Simulation summary

Si(100)-(2×1) with two H per dimer, one on each dimer atom, reaction RuCp2 → Ru(C5H5)* + C5H5* (with further changes of bonds, opening one of the surface's Si-Si bonds; RuCp2 = bis(cyclopentadienyl)ruthenium), cell footprint 1.18 nm² by r2SCAN+rVV10 (remark: other bonds change too) -> d_Ru-Si (new bond, product state) 2.39 angstrom, d_C-Si (new bond, product state) 1.97 angstrom